| crystal | space group | functional | reciprocal of the direction-averaged inverse hole effective mass [m_0] | modulus of rigidity (Hill average) [GPa] | Hill Young's modulus E_H [GPa] | elastic stiffness constant C11 [GPa] | elastic stiffness constant C12 [GPa] | elastic stiffness constant C13 [GPa] |
|---|---|---|---|---|---|---|---|---|
| tetragonal NaGaS2 | I4/mcm, no. 140 | DFT (PBEsol) | 0.859 | 12.50 | 33.34 | 61.63 | 25.88 | 6.76 |